- Y₂PtN₂ in I4/mmm, O_N center, 1 in 10: HSE06 ΔE_sub -2.88 eV
- VMo₄(0001) surface in R3̄m, 17.9 Å film: HSE06 vacuum work function 3.90 eV
- CaNi₄Al₈ in C2/m, neutral Ca_Ni center, 26-atom cell, from the pure elements: LDA (remark: doubtful: it includes the strain energy of another functional's geometry) energy of formation 3.76 eV
- Hf2Ni2Ga, (101) film, about 12 Å thick (on the ordered crystal's own axes): PBEsol calculated energy gap 0.00 eV
- Ti₂NbSb, slab cut parallel to the (110) plane, about 10 Å thick (on the ordered crystal's own axes), with Bi for the outermost Sb: HSEsol vacuum work function 4.28 eV
- SnSi₃C₂Ge₂ in P3m1, neutral Ge_Si center (site 1 of 6), 48-atom cell, from the pure elements: r2SCAN energy of formation 0.52 eV
- ordered CdS₀.₇₅Se₀.₂₅ in Pm, neutral V_S center (site 3 of 3), 32-atom cell, from the pure elements: r2SCAN energy of formation 3.13 eV
- CoCuO₃ in R3̄: HSE06 density of electronic states g(E) within roughly 0.2 eV on either side of the Fermi level 0.521 states/eV per atom
- Ca₂Cu₃, slab cut parallel to the (101̄0) plane, about 11 Å thick, with Li for the outermost Ca: HISS calculated energy gap 0.00 eV
- ScAl₂Si₂(0001) surface in P3̄m1, 18.5 Å film: r2SCAN mean NN distance 2.524 Å, z_max − z_min of the slab's atomic positions 16.79 Å, shortest interatomic contact 2.405 Å
- Mg4FeRh5 in P4/mmm, (101) surface, 9.0 Å film: r2SCAN vacuum work function 3.73 eV
- Zn₅IrPd₁₀ in Immm: PBEsol density of electronic states g(E) within roughly 0.4 eV on either side of the Fermi level 0.814 states/eV per atom
- Pt₄Pd₄Bi in I4/mmm: r²SCAN+SOC density of electronic states g(E) within roughly 0.4 eV on either side of the Fermi level 0.907 states/eV per atom
- Ag₂HgSnSSe₃ in Cm, In_Hg center, 1 in 4: HSE06 (remark: doubtful: it includes the strain energy of another functional's geometry) ΔE_sub -0.23 eV
- Mg₃IrCu in Cmcm: PBEsol Debye temperature from elastic constants 266.7 K
- MnAu2Ag6 in C2/m: PBEsol (remark: doubtful) electron spin polarization in an energy window around EF -20.06 %
- W₄Mn(100) surface in I4/m, 3.4 Å film: PBEsol vacuum work function 4.14 eV
- TaW4Ge2Si8 in I4/mmm: optB88-vdW density of electronic states g(E) within roughly 0.4 eV on either side of the Fermi level 0.193 states/eV per atom
- SnP2O6F2 in P-3, sheet, 1 layer: LDA ionization potential (IP) 8.88 eV
- Ba₂MgPd₄In₃ in P4̄m2, neutral Mg_Pd center (site 1 of 3), 30-atom cell: r2SCAN average outward displacement of the defect's nearest neighbors 0.121 Å, largest displacement magnitude among host-lattice atoms 0.164 Å
- Ta3Ge2 in P4/mbm, (100) surface, 6.8 Å film: optPBE-vdW density of electronic states g(E) within roughly 0.2 eV on either side of the Fermi level 0.922 states/eV per atom
- URu2Si2 in C2/m, Zr substituting for U, 1 in 6: HSE06 density of electronic states g(E) within roughly 0.4 eV on either side of the Fermi level 0.366 states/eV per atom, electron spin polarization in an energy window around EF 0.05 %, net spin magnetic moment per cell 2.346 μB, maximum site-projected spin moment 2.107 μB
- YAgCuIn(110) surface in F4̄3m, 4.8 Å film: r2SCAN surface energy per unit area 1.11 J m-2
- ScNi₂Ge₃(001) surface in I4/mmm, 11.9 Å film: HISS calculated energy gap 0.00 eV
- TaNi₂Te₂ in Pnma, two-dimensional (2D) nanosheet, 2 layers: LDA density of electronic states g(E) within roughly 0.2 eV on either side of the Fermi level 0.525 states/eV per atom
- TaCoP in Pnma: SOGGA11 atomic volume 13.2 Å³ per atom
- Cu₂AsCl(112̄0) surface in P3m1, 6.6 Å film: BLYP (remark: doubtful: it includes the strain energy of another functional's geometry) surface energy per unit area -0.14 J m-2
- Ba3Hf2ZrO9 in P-3m1, N substituting for O (next to 1 Hf and 1 Zr), 1 in 18: HSE06 (remark: doubtful: the run may have ended in a false, metastable or unconverged electronic or spin state) calculated max. energy gap near EF 2.445 eV, calculated HOMO-LUMO energy gap ΔEHL 0.000 eV, maximum site-projected spin moment 0.762 μB
- CeIrGe₃ in I4mm: PBEsol+SOC magnetic moment per atom 0.08 μ_B/atom
- Ba₂ZrFeO₆ in Fm3̄m, Sr_Ba center, 1 in 6: r2SCAN density of electronic states g(E) within roughly 0.4 eV on either side of the Fermi level 0.180 states/eV per atom, electron spin polarization in an energy window around EF 76.83 %, net spin magnetic moment per cell 12 μB, maximum site-projected spin moment 3.434 μB
- Cs₂MoOBr₅(100) surface in I4mm, 3.7 Å film: LDA magnetic moment per atom 0.11 μ_B/atom
- LaPdMnGe2 in I-4m2, (100) surface, 6.4 Å film: r2SCAN magnetic moment per atom 0.78 μ_B/atom